Q: What does DFT (PBEsol) give for BaGeAs (P-6m2, No. 187)?
A: The softest optical mode frequency at q = 0 (negative if unstable) is 89.29 cm^-1.

Q: What does Stillinger-Weber (force field) give for Cd3Hg2S2Te3 (R3m, No. 160)?
A: The softest optical mode frequency at q = 0 (negative if unstable) is 28.20 cm^-1.

Q: What does SevenNet-0 (machine-learned potential) give for KIBr2 (R-3m, No. 166)?
A: The softest optical mode frequency at q = 0 (negative if unstable) is 46.55 cm^-1.

Q: What does DFT (PBEsol) give for Ti6CuGa2 (P-62m)?
A: The softest optical mode frequency at q = 0 (negative if unstable) is 123.7 cm^-1.

Task: estimate the DFT (PBEsol) result for Ba4CaTe5 (R-3m, No. 166).
Answer: softest optical mode frequency at q = 0 (negative if unstable) 35.97 cm^-1

Q: What does PET-OMat-S (machine-learned potential) give for La3RuTe (C2/m, No. 12)?
A: The softest optical mode frequency at q = 0 (negative if unstable) is 37.64 cm^-1.

Task: estimate the PET-MAD-S 1.6 (machine-learned potential) result for V6Mo (C2/m, No. 12).
Answer: softest optical mode frequency at q = 0 (negative if unstable) 163.3 cm^-1

Q: What does PET-MAD-S 1.6 (machine-learned potential) give for TiNb5 (Cmmm, No. 65)?
A: The softest optical mode frequency at q = 0 (negative if unstable) is 79.51 cm^-1.

Q: What does PET-OMat-S (machine-learned potential) give for Mo2RhNi (Pmmm, No. 47)?
A: The softest optical mode frequency at q = 0 (negative if unstable) is 110.4 cm^-1.

Q: What does DFT (PBEsol) give for NiCu2Al2 (Cm, No. 8)?
A: The softest optical mode frequency at q = 0 (negative if unstable) is 144.5 cm^-1.

Task: estimate the DFT (PBEsol) result for Ga2V2O7 (C2/m).
Answer: softest optical mode frequency at q = 0 (negative if unstable) 111.9 cm^-1

Q: What does MACE-MPA-0 (machine-learned potential) give for Mn2Pt5Zn (Pbam, No. 55)?
A: The softest optical mode frequency at q = 0 (negative if unstable) is 46.64 cm^-1.

Task: estimate the MACE-MPA-0 (machine-learned potential) result for LaRhGe (P63/mmc).
Answer: softest optical mode frequency at q = 0 (negative if unstable) 30.99 cm^-1

Task: estimate the r2SCAN meta-GGA result for Ni7Zn3 (C2/m, No. 12) (remark: doubtful).
Answer: softest optical mode frequency at q = 0 (negative if unstable) 101.6 cm^-1

Task: estimate the DFT (PBEsol) result for Zr5Ni2 (C2/c).
Answer: softest optical mode frequency at q = 0 (negative if unstable) 53.43 cm^-1

Task: estimate the PET-MAD-S 1.6 (machine-learned potential) result for Ir7Rh2 (P-31m, No. 162).
Answer: softest optical mode frequency at q = 0 (negative if unstable) 81.66 cm^-1

Task: estimate the DFT (PBEsol) result for TaMoB (Cmcm, No. 63).
Answer: softest optical mode frequency at q = 0 (negative if unstable) 132.0 cm^-1

Q: What does PET-MAD-S 1.6+D3(BJ) (machine-learned potential) give for As5P (Aem2) (remark: doubtful: it relaxed to a cell whose proportions differ from the given one's by over 8%)?
A: The softest optical mode frequency at q = 0 (negative if unstable) is 28.91 cm^-1.

Task: estimate the PET-OMat-S (machine-learned potential) result for Y8InSe4 (I4/m, No. 87).
Answer: softest optical mode frequency at q = 0 (negative if unstable) 35.84 cm^-1

Q: What does DFT (PBEsol) give for LaScPd2 (P4/mmm, No. 123)?
A: The softest optical mode frequency at q = 0 (negative if unstable) is 66.10 cm^-1.

Q: What does SevenNet-l3i5 (machine-learned potential) give for Ti4AuAsN2 (P-6m2, No. 187)?
A: The softest optical mode frequency at q = 0 (negative if unstable) is 61.03 cm^-1.

Q: What does PET-OMAD-S (machine-learned potential) give for VIr2Zn (P4/mmm)?
A: The softest optical mode frequency at q = 0 (negative if unstable) is 86.12 cm^-1.

Q: What does DFT (PBEsol) give for TiW4 (I4/m, No. 87)?
A: The softest optical mode frequency at q = 0 (negative if unstable) is 153.8 cm^-1.

Q: What does PET-OMat-S (machine-learned potential) give for IrNiO4 (P2/c, No. 13)?
A: The softest optical mode frequency at q = 0 (negative if unstable) is 137.7 cm^-1.